Simulation summary

Within PW6B95-D3(BJ)//ωB97X-D3(BJ), MoO2Cl2 + Si2Cl6 → MoO2(SiCl3)Cl + SiCl4 (silylation, gas phase) (remark: not checked against measurements; a species has a lower, rearranged form) is found to have a 298 K reaction enthalpy of 26.0 kJ/mol.
Within B2GP-PLYP-D3(BJ)//ωB97X-D3(BJ), gaseous Y(OMe) (name: methoxoyttrium) (remark: not checked against measurements) is found to have a vertical ionization potential of 5.98 eV and an IP_ad of 5.94 eV.
Within PBEsol, polar orthorhombic (Pca21) ZrO2 with Ca on 3.12% of the cation sites and compensating vacancies on 1.56% of the O sites ((001) film at -2% biaxial strain, one quasi-random Zr31CaO63 cell, single domain, axis 1 the long one and 3 along the polarization as counted from fluorite) (remark: not checked against measurements; functionals disagree widely) is found to have a piezoelectric tensor element e33 of -0.77 C/m2.
A Zn atom (bonded to 4 O at 1.91 to 2.05 Å; 2.4 Å into the amorphous In3GaZn2O8 from the interface) in a stack of a-HfO2-coated a-In3GaZn2O8 was studied in HSE06 (remark: one small model of the interface), where its ground-state IAO charge of Zn equals 1.53 e.